DFT results

compound  space group  system  functional  remark  surface energy per unit area [J m⁻²]
CrO5P  Pnma  (001) slab  r2SCAN  -  0.63
MoNi6Si  Fm-3m  (110) slab  r2SCAN  -  2.22
Al2PdRh  R-3m  (01-15) slab  r2SCAN  -  1.71
Zn2Be8Se7S3  P1  (10-1) surface  r2SCAN+rVV10  -  0.65
Ti2Pd2Pt  Cmcm  (001) surface  r2SCAN  -  1.67
Ge3NdNi  I4mm  (213) slab, non-spin-polarized  r2SCAN  -  0.95
TlCaPb2SnV3O12  P-1  (100) surface  r2SCAN  perhaps lowered by a distortion  0.30
RbScZr2O2N2  P63mc  (0001) surface  r2SCAN  -  0.27
Cs2Cu2S4Th  Pnnm  (100) slab  r2SCAN  -  0.24
WRe2Fe2CoP3  Pnma  (111) surface  r2SCAN  -  2.44
AgCuSn5Te7  P1  (12-1) surface  r2SCAN  -  0.19
Ta2NiRu  Cmcm  (112) surface  r2SCAN  -  2.61
In2SeTe2  R-3m  (01-15) slab  r2SCAN  perhaps lowered by a distortion  0.07
Fe16Hf3Sc4Zr  R3m  (0001) slab  r2SCAN  -  2.33
Al3Ga5O14Pd  R3  (21-34) slab  r2SCAN  may be polar  1.42
BaO4Sr3  Pm-3m  (210) slab  r2SCAN  -  0.80
Cs2PdTe2  Immm  (110) slab  r2SCAN+rVV10  -  0.30
PaOBr3  C2/m  (20-3) surface  r2SCAN+rVV10  -  0.13
Cd3HgTe4  P-43m  (110) slab  r2SCAN+rVV10  -  0.34
Bi3CoNi2O8  Pmc2_1  (010) slab  r2SCAN  -  0.62
BiMgO(PO4)  P21/c  (010) surface  r2SCAN  -  0.88
AlLa2N3  C2/c  (021) slab  r2SCAN  -  1.27
CCo3W3  Fd-3m  (111) slab  r2SCAN  -  2.67
Br5CsSn2  I4/mcm  (102) slab  r2SCAN+rVV10  -  0.19
LiOs5Ta4  C2/m  (11-1) slab  r2SCAN  -  3.01
FeNNi4  Cmmm  (010) slab  r2SCAN  -  0.47
rhombohedral MoS2  -  (0001) slab  r2SCAN+rVV10  -  0.19
HfN4Si2  P-3m1  (0001) slab  r2SCAN  -  0.07
IrO6Sr4  R-3c  (13-41) slab  r2SCAN  may be polar  1.13
IrPt3Si2  P-4m2  (100) slab  r2SCAN  -  2.01
Na11Sb3S16  P1  (110) surface  r2SCAN  -  0.25
GaGe2Si15Te2  Cmc2_1  (010) slab  r2SCAN+D4  -  1.47